reaction Ru(dmbd)(CO)2* → Ru(dmbd)(CO)* + CO* on Ru(10-15), dmbd: 2,3-dimethylbutadiene
functional: r2SCAN+rVV10//rev-vdW-DF2
remark: this method puts whole depositions too far uphill; a bond is so stretched that an adsorbate may be little more than its pieces
reaction energy (each species adsorbed separately): -0.16 eV

reaction MoCpN(CO)2* → MoCpN(CO)* + CO* on Mo(110)
functional: rev-vdW-DF2
remark: this method puts whole depositions too far uphill
reaction energy (each species adsorbed separately): 0.58 eV